DFT results

hexagonal GaN, Be$_\text{Ga}$-O$_\text{N}$ associate, charge 0, C3v symmetry, local vibrational mode: the 2nd highest of 4, 2-fold degenerate, in a phonon gap by r²SCAN -> normalized kinetic energy distribution (KED) weight in the mode for a neighboring N atom 1.74 Å away from the defect's Be 0.02
4H-CSi, C$_\text{Si}$-Ti$_\text{Si}$ associate, 4H polytype, charge 0, C1 symmetry, local vibrational mode: the highest of 5 found about its light atoms, mostly of atoms other than the defect's C, in a phonon gap by r²SCAN (remark: the defect has a further local mode, which wasn't calculated) -> fraction of the mode's kinetic energy on a nearby C atom (smaller contribution of 2 such atoms) 0.02
diamond cubic Si [Fd-3m], Ge on Si's site next to interstitial C, charge +1, Cs symmetry, local vibrational mode: the highest of 2 by r²SCAN -> fraction of the mode's kinetic energy localized on the defect's C atom 0.76, kinetic energy fraction of the mode localized on a Si neighbor at 1.77 Å from the defect C 0.19, kinetic energy fraction of the mode localized on a Si neighbor at 1.85 Å from the defect C 0.04, vibration angle of the defect's C atom from a ⟨111⟩ direction 23 °
low quartz (O$_2$Si), C$_\text{Si}$, charge 0, C2 symmetry, local vibrational mode: the 4th highest of 6, in a phonon gap by r²SCAN -> fraction of the mode's kinetic energy localized on the defect's C atom 0.30, kinetic energy distribution (KED) fraction for the more strongly contributing of 2 O atoms located 1.40 Å from the defect C 0.11, kinetic energy distribution (KED) fraction for the more weakly contributing of 2 O atoms located 1.40 Å from the defect C 0.11, kinetic energy distribution (KED) fraction for the more strongly contributing of 2 O atoms located 1.38 Å from the defect C 0.11, kinetic energy distribution (KED) fraction for the more weakly contributing of 2 O atoms located 1.38 Å from the defect C 0.11, mode kinetic energy fraction on the top contributor of 4 nearby Si atoms 0.06
β-N$_4$Si$_3$, Ti$_\text{Si}$-H$_\text{i}$ associate, charge -2, Cs symmetry, local vibrational mode: the 7th highest of 7, mostly of atoms other than the defect's H, in a phonon gap by r²SCAN -> fractional contribution to the mode kinetic energy from a N atom in the neighbourhood of the defect 0.05
GaInO$_4$Zn [P2/m], Al$_\text{Zn}$-O$_\text{i}$ associate, Ga and Zn ordered in rows, charge -1, C1 symmetry, local vibrational mode: the 5th highest of 5 found about its light atoms, mostly of atoms other than the defect's O and Al by r²SCAN (remark: further local modes may be missing; may lie within the host's longitudinal optical band) -> kinetic energy distribution (KED) fraction for the more strongly contributing of 2 O atoms located 1.89 Å from the defect Al 0.35, kinetic energy distribution (KED) fraction for the more weakly contributing of 2 O atoms located 1.89 Å from the defect Al 0.13, mode kinetic energy fraction on the top contributor of 3 nearby O atoms 0.10, modal KE fraction (nearby O, 2nd highest value of 3) 0.06, normalized kinetic energy distribution (KED) weight in the mode for a neighboring O atom 1.78 Å away from the defect's Al 0.06, squared amplitude of the normalized mass-weighted eigenvector on a nearby O atom (3rd largest value among 3 such atoms) 0.04
3C-GaP, H$_\text{i}$, charge -1, C3v symmetry, local vibrational mode: the highest of 2, mainly a stretch of Ga-H by r²SCAN -> fraction of the mode's kinetic energy localized on the defect's H atom 0.99, vibration angle of the defect's H atom from a ⟨111⟩ direction 0 °
cubic AsB, H$_\text{i}$-H$_\text{i}$ associate, charge 0, C3v symmetry, local vibrational mode: the 5th highest of 6, a bend or wag of H across its bonds to As and B, 2-fold degenerate, in a phonon gap by r²SCAN (remark: the cell may be too small) -> mode KE fraction carried by the defect H closest to As 0.51, mode kinetic energy fraction on the top contributor of 3 nearby B atoms 0.11, modal KE fraction (nearby B, 2nd highest value of 3) 0.11, squared amplitude of the normalized mass-weighted eigenvector on a nearby B atom (3rd largest value among 3 such atoms) 0.11
theta-Al$_2$O$_3$, Vac$_\text{O}$-H$_\text{i}$ associate, charge -1, at a 3-fold site of O, Cs symmetry, local vibrational mode: the 3rd highest of 3, a bend or wag of H across its bonds to Al and Al by r²SCAN -> fraction of the mode's kinetic energy localized on the defect's H atom 0.92
m-HfO$_2$, Si$_\text{Hf}$-W$_\text{Hf}$ associate, charge +2, C1 symmetry, local vibrational mode: the 2nd highest of 2, mainly a stretch of O-Si by r²SCAN -> normalized kinetic energy distribution (KED) weight in the mode for a neighboring O atom 1.66 Å away from the defect's Si 0.59, fraction of the mode's kinetic energy localized on the defect's Si atom 0.23, normalized kinetic energy distribution (KED) weight in the mode for a neighboring O atom 1.71 Å away from the defect's Si 0.05
tungstenite (S$_2$W) [P6$_3$/mmc], Cl$_\text{S}$-N$_\text{S}$ associate, 2H polytype, at the measured lattice, charge 0, C3v symmetry, local vibrational mode: the highest of 3, 2-fold degenerate by r²SCAN -> fraction of the mode's kinetic energy localized on the defect's N atom 0.96
MgO [Fm-3m], B on Mg's site next to Ti on Mg's site, charge +2, C1 but nearly Cs symmetry, local vibrational mode: the 4th highest of 4 by r²SCAN -> fraction of the mode's kinetic energy localized on the defect's B atom 0.57, fraction of the mode's kinetic energy on an O atom 1.41 Å from the defect's B (largest fraction among 3 such atoms) 0.08, fraction of the mode's kinetic energy on an O atom 1.41 Å from the defect's B (2nd largest fraction among 3 such atoms) 0.08, proportion of the vibrational mode's kinetic energy carried by an O neighbour 1.41 Å away from the B of the defect (3rd greatest share of 3 such neighbours) 0.08, vibration angle of the defect's B atom from a ⟨111⟩ direction 0 °
zinc-blende Si$_{0.5}$Ge$_{0.5}$ [F$\bar{4}$3m], Si$_\text{i}$, an ordered alloy, charge +2, Td symmetry, local vibrational mode: the highest of 2 found about its light atoms, mostly of atoms other than the defect's Si, 3-fold degenerate by r²SCAN (remark: further local modes may be missing) -> fraction of the mode's kinetic energy on one Si atom 2.48 Å from the defect Si (largest among 4 such atoms) 0.10, mode kinetic energy fraction on the 2nd largest contributor of the 4 Si neighbors 2.48 Å from the defect's Si 0.09, weight in the mode's kinetic energy distribution (KED) of a single Si at 2.48 Å from the defect Si, 3rd highest of 4 such atoms 0.09, mode kinetic energy fraction on the 4th largest contributor of the 4 Si neighbors 2.48 Å from the defect's Si 0.08, fraction of the mode's kinetic energy localized on the defect's Si atom 0.08
hexagonal La$_2$O$_3$, H$_\text{i}$, charge +1, Cs symmetry, local vibrational mode: the highest of 3, mainly a stretch of O-H by r²SCAN (remark: the structure may be metastable in r2SCAN) -> fraction of the mode's kinetic energy localized on the defect's H atom 0.94, normalized kinetic energy distribution (KED) weight in the mode for a neighboring O atom 0.97 Å away from the defect's H 0.06, vibration angle of the defect's H atom with respect to the c-axis 35 °
rutile GeO$_2$ [P4$_2$/mnm], H$_\text{i}$, charge +1, Cs symmetry, local vibrational mode: the 2nd highest of 4, a bend or wag of H across its bond to O by r²SCAN -> fraction of the mode's kinetic energy localized on the defect's H atom 0.96, normalized kinetic energy distribution (KED) weight in the mode for a neighboring O atom 0.99 Å away from the defect's H 0.02, vibration angle of the defect's H atom with respect to the c-axis 90 °
beta-Ga2O3 [C2/m], Fe on Ga's site next to interstitial H, charge +1, at a 6-fold site of Ga, Cs symmetry, local vibrational mode: the 3rd highest of 3, a bend or wag of H across its bond to O by r²SCAN -> fraction of the mode's kinetic energy localized on the defect's H atom 0.96, normalized kinetic energy distribution (KED) weight in the mode for a neighboring O atom 1.06 Å away from the defect's H 0.02
bixbyite In$_2$O$_3$ [Ia$\bar{3}$], C$_\text{O}$-N$_\text{O}$ associate, charge +3, C1 symmetry, local vibrational mode: the 2nd highest of 7 by r²SCAN -> fraction of the mode's kinetic energy localized on the defect's C atom 0.69, normalized kinetic energy distribution (KED) weight in the mode for a neighboring O atom 1.32 Å away from the defect's C 0.20, normalized kinetic energy distribution (KED) weight in the mode for a neighboring O atom 1.35 Å away from the defect's C 0.05, fraction of the mode's kinetic energy localized on the defect's N atom 0.05, vibration angle of the defect's C atom from a ⟨110⟩ direction 4 °
CuAu-I ordered InGaAs2 [P-4m2], vacancy of As next to interstitial H, In and Ga in alternate (001) planes (the real alloy is mostly random), charge 0, Cs symmetry, local vibrational mode: the 2nd highest of 3, a bend or wag of H across its bond to Ga by r²SCAN (remark: the structure may be metastable in r2SCAN; less sure, as it changed much in a smaller cell) -> fraction of the mode's kinetic energy localized on the defect's H atom 0.97, vibration angle of the defect's H atom with respect to the c-axis 90 °
monoclinic O$_2$Zr [P2$_1$/c], N$_\text{O}$-H$_\text{i}$ associate, charge +2, at a 3-fold site of O, C1 symmetry, local vibrational mode: the 2nd highest of 3, a bend or wag of H across its bond to N by r²SCAN -> fraction of the mode's kinetic energy localized on the defect's H atom 0.92, fraction of the mode's kinetic energy localized on the defect's N atom 0.04, normalized kinetic energy distribution (KED) weight in the mode for a neighboring O atom 1.48 Å away from the defect's N 0.04